Q: What does HSE06 hybrid DFT give for the (010) surface of FeRhS4 (space group P21/c) (11.0 Å film)?
A: The maximum site-projected spin moment is 1.038 Bohr magnetons.

Q: What does optB88-vdW give for the (11-20) facet of trigonal AsGa2InN2 (space group P3m1, #156) (5.3 Å thick)?
A: The ionization energy is 5.00 eV.

Task: estimate the HSE12 result for an O dopant on a N site (site 3 of 6) in tetragonal CN6Nb4Ta3 (space group I4mm, #107) (doped with 8.33% oxygen).
Answer: N(E) within ~0.4 eV of E_F 0.276 states/eV per atom

Task: estimate the DFT-LDA result for tetragonal As2MnNiSr (space group I-4m2, #119).
Answer: theoretical band gap E_g 0.00 eV

Task: estimate the r2SCAN meta-GGA result for a neutral Sc antisite on the In site (12-fold site) in tetragonal AuIn5Sc (space group P4/mmm, #123) (28-atom simulation cell).
Answer: mean radial shift ⟨Δr⟩ of the defect's first neighbours (negative if inward) -0.034 Å and maximum host-atom displacement Δr_max 0.189 Å

Task: estimate the r2SCAN meta-GGA result for the (100) facet of tetragonal CuNiSi2Y (space group I-4m2, #119) (11.8 Å thick).
Answer: surface formation energy 1.87 J/m^2

Q: What does HSE06+D3(BJ) give for a neutral native Mo interstitial in monoclinic Mo3NbS7Se (space group Pm, #6) (24-atom simulation cell) (remark: doubtful: the cells may differ in a second way, such as a distortion that only some of them made, so their differences needn't come from the stated change)?
A: The N(E) within ~0.4 eV of E_F is 0.080 states/eV per atom.

Q: What does SevenNet-l3i5 (machine-learned potential) give for a Ga dopant on a Ge site in monoclinic GeK3Se3 (space group C2/m, #12) (1-in-4 replacement)?
A: The substitution energy is -0.26 eV.

Q: What does HSE06 hybrid DFT give for the (110) facet of monoclinic Pb2SeTe (space group P2/m, #10) (11.5 Å thick)?
A: The EA is 3.93 eV.

Task: estimate the vdW-DF3-opt1 result for the (11-20) facet of trigonal Cu2Ga2MgSc (space group P-3m1, #164) (4.2 Å thick).
Answer: work function 4.39 eV

Q: What does MS-PBEl give for NbCo2Al3 (space group P4/mmm)?
A: The N(E) within ~0.2 eV of E_F is 0.493 states/eV per atom.

Q: What does r2SCAN meta-GGA give for a neutral Ga vacancy (6-fold site) in monoclinic Ga3Pd2Y2 (space group C2/m, #12) (28-atom simulation cell)?
A: The N(E) within ~0.4 eV of E_F is 0.574 states/eV per atom.

Q: What does EAM (force field) give for the (110) surface of Pt2PdCu3 (space group P4/mmm) (7.7 Å film)?
A: The surface formation energy is 2.17 J/m^2.

Q: What does r2SCAN meta-GGA give for monoclinic As4Fe2Hf7Ni2Zr (space group Cm, #8)?
A: The ΔE_f is -0.72 eV per atom.

Task: estimate the DFT (PBEsol) result for monoclinic MgPb3S4 (space group C2/m, #12).
Answer: theoretical E_LUMO − E_HOMO 0.000 eV

Task: estimate the HSE06 hybrid DFT result for a Cd dopant on an In site (next to 3 P and 1 Sb) in monoclinic Al3In3P5Sb (space group Pm, #6) (1-in-6 replacement).
Answer: theoretical E_LUMO − E_HOMO 0.000 eV

Task: estimate the r2SCAN meta-GGA result for Si substituting for P in BaGaP2O8 (space group C2/m) (1 in 6).
Answer: length of lattice vector a 8.120 Å, cell parameter along the b axis 5.190 Å, unit-cell parameter c 7.781 Å, average of the 4 shortest interatomic distances from the doping site 1.619 Å and relative change in volume per atom 0.559 %

Task: estimate the TASK result for P substituting for O in H4CdCN2OCl2 (space group P-1) (1 in 4).
Answer: theoretical widest band gap in the vicinity of the Fermi level 2.325 eV and theoretical E_LUMO − E_HOMO 1.680 eV

Task: estimate the r2SCAN meta-GGA result for the (101) facet of tetragonal Ca4MgSr (space group P4/mmm, #123) (11.6 Å thick).
Answer: mean nearest-neighbor separation 3.659 Å, slab thickness d between the centres of the outermost atoms 10.39 Å and smallest interatomic separation 3.338 Å

Task: estimate the revPBE0 result for trigonal AlAsGa5Sb5 (space group P3m1, #156).
Answer: theoretical widest band gap in the vicinity of the Fermi level 0.338 eV and theoretical E_LUMO − E_HOMO 0.338 eV

Q: What does HSEsol give for the (001) facet of monoclinic CuGeHf2 (space group P2_1/m, #11) (14.0 Å thick) (remark: doubtful: it includes the strain energy of another functional's geometry)?
A: The surface formation energy is 2.48 J/m^2.

Task: estimate the PET-MAD-S 1.6 (machine-learned potential) result for cubic AlIrMgZr (space group F-43m, #216).
Answer: mean atomic volume 16.8 Å³/atom

Task: estimate the MS1 result for the (101) facet of tetragonal AgHf2Zn2 (space group P4/mbm, #127) (10.2 Å thick).
Answer: work function 3.74 eV

Q: What does r2SCAN meta-GGA give for monoclinic Al2B4Mo3Ni (space group Cm, #8)?
A: The mean atomic volume is 10.8 Å³/atom.